Simulation summary

When splitting of chemisorbed CH2CH into adsorbed CH2C and a hydrogen adatom on Si-terminated MoSi2(112) with the tetragonal structure is calculated with harmonic transition-state theory on optB88-vdW//rev-vdW-DF2 (remark: the same calculation in rev-vdW-DF2 missed its lab check on barriers; the surface itself rearranges), the log10 of the forward rate coefficient in s⁻¹ at 200 °C is 1.1, the log10 of the forward rate coefficient in s⁻¹ at 300 °C is 3.0, the log10 of the forward rate coefficient in s⁻¹ at 400 °C is 4.3 and the log10(k_rev/s⁻¹) at 300 °C, per site at unit coverages is 2.0.

When V_O in TiN(001)/m-HfO2(010)/TiN(001) with 7.5 additional O/nm² (6.7 angstrom from the electrode's outer atomic plane at interface no. 2, inside monoclinic HfO2, bonding partners 3 Hf, 9.4×10¹³ per square centimetre) is calculated with HSE06 (remark: one site in one model; includes a wider rearrangement of the stack; a lone defect's would differ; not checked against measurements), the formation energy with E_F at the electrode Fermi level, relative to O2 molecules is 5.64 eV, the scavenging reaction energy, this site's O to an inner N site of the electrode with the N pushed interface-ward or into the interface, negative if favorable is 5.07 eV, the ΔE_scav for O from this site into a N vacancy already present in the electrode (< 0 favourable) is 0.90 eV and the relocation energy of oxygen from this site to the nearest interface (negative if favorable) is 3.38 eV.

When the reaction O-H* + SiH3(NiPr2) → O-SiH3* + HNiPr2 (first ligand exchange) on Ge(100)-(2×1) with 0.5 ML OH and 0.5 ML H, one of each per dimer, every OH on the same side of the dimer row (periodic surface cell, 1.28 nm²) is calculated with ωB97M-V//r²SCAN+rVV10 with a CCSD(T) cluster correction (remark: r2SCAN+rVV10 missed its lab check on barriers; a higher saddle may lie on the way; includes a rearrangement after desorption), the overall activation energy, largest rise from any state to a later one, with desorption included is 0.59 eV.

We ran transition-state theory on optB88-vdW//r²SCAN+rVV10 on the reaction O-[C6H15Si]* + Ru(EtCp)2 → O-Ru(EtCp)* + [C6H15Si]EtCp (Ru(EtCp)2 = bis(ethylcyclopentadienyl)ruthenium) at a full inhibitor layer of butyl(dimethylamino)dimethylsilane (bound by SiMe2(nBu)(NMe2) + H* → SiC6H15* + C2H7N; 2.1 per nm²) on amorphous SiO2 with 4.1 OH/nm² (1.45 nm² periodic slab, gas held at 10 Pa) (remark: not checked against measurements; from a constrained structure, not a true saddle; one patch of a glass that a learned potential made; the final products' energy is unknown; the slab has a lower form; with estimated vibrations) and found that its lg(r_net / s⁻¹) per site, competing pathways excluded, T = 150 °C is -43.0, its lg(r_net / s⁻¹) per site, competing pathways excluded, T = 250 °C is -35.4 and its lg(r_net / s⁻¹) per site, competing pathways excluded, T = 350 °C is -30.2.

When Zr-doped ZnO (P63mc, 2.08% of Zn sites substituted, 8.8×10²⁰ cm⁻³) (neutral dopants in a periodic supercell, undoped r2SCAN lattice parameters, without SOC) is calculated with r2SCAN (remark: not checked against measurements), the mean position above E_v of the Zr d level in the conduction band is 4.15 eV, the bottom of the Zr d level in the conduction band, measured from the valence band maximum is 4.11 eV, the upper limit of the conduction-band Zr d level above the valence band maximum (VBM) is 4.18 eV, the electron filling of the zirconium d level resonant with the conduction band is 0.0 % and the Zr character of the Zr d level in the conduction band is 67 %.

When an In atom (bonded to 5 O; 2.55 Å from the defect) at interstitial H (charge -1; as a hydroxyl; nearest metals Zn at 2.4 Å, Zn at 2.5 Å, In at 2.6 Å, In at 2.6 Å and In at 3.1 Å) in amorphous In-Ga-Zn oxide (In:Ga:Zn = 5:1:6) is calculated with r2SCAN (remark: not checked against measurements; a learned potential made the glass; it may ionize in a larger cell; metals trap two of the electrons, and in HSE06 such forms are almost never as stable as charge +1; includes a lasting rearrangement of the glass; without the cell's charged background, about 0.2 eV higher per unit of positive charge; with the core hole its sign may differ), the ΔE_B(In 1s, initial state) with respect to the pristine-film In average is 0.14 eV and the change in the atom's initial-state In 1s binding energy on introducing the defect is 0.01 eV.

We ran r²SCAN+rVV10//rev-vdW-DF2 on an adlayer of CH2CHCHCH2 on Rh(111) (1.01 nm² cell) (remark: the slab's lower magnetic state isn't used) and found that its average E_ads at 1.0 adsorbates/nm², negative for exothermic adsorption is -2.73 eV, its average E_ads at 2.0 adsorbates/nm², negative for exothermic adsorption is -2.63 eV, its average E_ads at 3.0 adsorbates/nm², negative for exothermic adsorption is -2.57 eV and its average E_ads at 4.0 adsorbates/nm², negative for exothermic adsorption is -2.13 eV.

We ran RPBE on r²SCAN geometries on In_i in amorphous WN (largest interstitial voids as initial sites, relaxed, arithmetic mean over sites) (remark: not checked against measurements; a learned potential made the glass; the glass settled further at some sites) and found that its solution energy referenced to bulk In is 2.18 eV.

When an In atom (bonded to 4 O; to 5 O without the defect; 2.76 Å from the defect) at an O vacancy holding one H (charge +1; as H on metal; the missing O was bonded to 3 In and 1 Zn; nearest metals Zn at 2.1 Å, In at 2.1 Å, In at 2.6 Å, In at 2.8 Å and Ga at 3.0 Å) in amorphous InGaZnO4 is calculated with r2SCAN (remark: not checked against measurements; a learned potential made the glass; the structure isn't a minimum in HSE06; without the cell's charged background, about 0.2 eV higher per unit of positive charge; with the core hole its sign may differ), the ΔE_B(In 1s, initial state) with respect to the pristine-film In average is 0.56 eV and the change in the atom's initial-state In 1s binding energy on introducing the defect is 0.28 eV.

When the reaction Et2S2 → C2H5S* + C2H5S* (Et2S2 = diethyl disulfide) on clean ruthenium (0001) surface (1.01 nm² periodic slab, gas held at 10 Pa) is calculated with transition-state theory on rev-vdW-DF2//r²SCAN+rVV10 (remark: this method missed its lab check on sticking probabilities; an upper limit; no saddle was found), the lg(r_net / s⁻¹) per site, competing pathways excluded, T = 150 °C is 4.4, the lg(r_net / s⁻¹) per site, competing pathways excluded, T = 250 °C is 4.3, the lg(r_net / s⁻¹) per site, competing pathways excluded, T = 350 °C is 4.3 and the lg(r_net / s⁻¹) per site, competing pathways excluded, T = 450 °C is 4.2.

We ran r²SCAN+rVV10 on the reaction P-O + NH3 → P-NH2 + H-O of one molecule with one P-O bond in borophosphosilicate glass with three B and two P to 14 Si (modelled as Si28B6P4O75) (at one 1.56 Å bond picked as typical, with the attacked P bonded to 4 O, and the leaving O to 1 P and 1 Si at an angle of 151° to the bond) (remark: this method missed its lab check on reaction energies; the glass is a bond-switching model) and found that its overall reaction energy from the free gas molecule and guest-free glass to the product (negative if downhill) is -0.10 eV.

We ran r2SCAN on an O atom (bonded to 2 In and 1 Ga; 2.79 Å from the defect) at an O vacancy holding one H (charge +1; as H on metal; the missing O was bonded to 3 In; nearest metals In at 2.0 Å, In at 2.1 Å, In at 2.2 Å, In at 3.2 Å and Ga at 3.6 Å) in a-InGaZnO (In:Ga:Zn = 3:1:1) (remark: not checked against measurements; a learned potential made the glass; without the cell's charged background, about 0.2 eV higher per unit of positive charge; with the core hole its sign may differ) and found that its ΔE_B(O 1s, initial state) with respect to the pristine-film O average is 0.26 eV and its change in the atom's initial-state O 1s binding energy on introducing the defect is 0.22 eV.

When the polar dissociation of an isolated Y(NH2)2 molecule to Y(NH2)⁺ and NH2⁻ by electron impact is calculated with PBE0-D3(BJ)//ωB97X-D3(BJ) (remark: not checked against measurements), the thermodynamic energy threshold E_thr at 0 K is 9.10 eV.

When Ga on Mo's site in 3R-MoS2 (space group R3m) is calculated with r²SCAN+rVV10 (remark: the spin is unsure), the μ_Ga in the PAW sphere at defect charge state q = -2 is 0.02 μB.

When AlH(CH3)I(a) → AlHI(a) + CH3(a) at the Al-terminated Al3Ti(110) surface is calculated with rev-vdW-DF2 (remark: this method missed its lab check; the top lies below the separated reactants or products), the forward activation barrier from the adsorbed reactant is 0.40 eV and the transition-state energy referenced to the vapour-phase reactant is -1.53 eV.

We ran rev-vdW-DF2 on surface-bound PF3 on the mixed Al/Ir-terminated (110) plane of IrAl (cell cross-section 1.02 nm^2) (remark: not checked against measurements) and found that its average E_ads at 1.0 adsorbates/nm², negative for exothermic adsorption is -1.98 eV, its average E_ads at 2.0 adsorbates/nm², negative for exothermic adsorption is -1.99 eV, its average E_ads at 2.9 adsorbates/nm², negative for exothermic adsorption is -1.95 eV, its average E_ads at 3.9 adsorbates/nm², negative for exothermic adsorption is -1.93 eV, its average E_ads at 4.9 adsorbates/nm², negative for exothermic adsorption is -1.69 eV and its average E_ads at 5.9 adsorbates/nm², negative for exothermic adsorption is -1.41 eV.